First-principles data

Ag₂CdSe₄Si (space group Pmn2₁) by DFT (r2SCAN) -> hole eff. mass (directional harmonic avg.) 0.751 m0, max. Γ phonon freq. (computed cell) 421.4 cm^-1
F₆FeLa (space group Fm3̄m) by DFT (r2SCAN) (remark: doubtful) -> hole eff. mass (directional harmonic avg.) 1.323 m0